Crystal & Space group & System & Theory & Distance from Pd to its nearest atom (at the core) [Å] & Löwdin charge of Pd (at the core) [e] & Distance of its best site from the core's centre [Å] & Excess Voronoi volume of its best site in the clean core [%] \\
\hline
tungsten & Im-3m, no. 229 & W-site Pd impurity at the mixed dislocation (b = 1/2⟨111⟩, character angle 71°), Burgers vector 1/2⟨111⟩, line along ⟨111⟩, glide plane (110), one defect per 8.2 Å of line & PBEsol & 2.51 & 0.34 & 1.3 & -3.1 \\